Calculated properties

When Ga4AlP2As3 (space group R3m, no. 160) (-1.5% (0001) biaxial strain) is calculated with r²SCAN (remark: without LO-TO splitting), the highest phonon wavenumber at q = 0 (without LO–TO splitting) is 434 1/cm.
When LiTi2C (space group R3m, no. 160) is calculated with r²SCAN, the calculated band gap is 0.00 eV.
When Mg4Cd2TeSe5 (space group P1, no. 1) is calculated with r²SCAN, the average volume per atom is 28.2 Å³ per atom.
When La2Y2O (space group P4/mmm, no. 123) is calculated with GGA-PBEsol, the heat of formation is -1.19 eV atom⁻¹.